At the LDA+U level, AgPbSeF (space group P4/nmm) shows a computed energy band gap of 1.11 eV. At the hybrid DFT (HSE06) level, tetragonal MnAg<sub>2</sub>Cl<sub>4</sub> (space group I-4) shows a computed energy band gap of 3.63 eV. According to hybrid DFT (HSE06), tetragonal Ag<sub>2</sub>SrS<sub>2</sub> (space group I4<sub>1</sub>/amd) (uniaxial ε_[100] = +1.5%, ε<sub>⊥</sub> = 0) has a computed energy band gap of 3.14 eV. At the DFT (PBEsol) level, tetragonal AgPd<sub>3</sub>Sc<sub>2</sub> (space group P4mm) (under biaxial strain of +2% in the (001) plane) shows a computed energy band gap of 0.00 eV.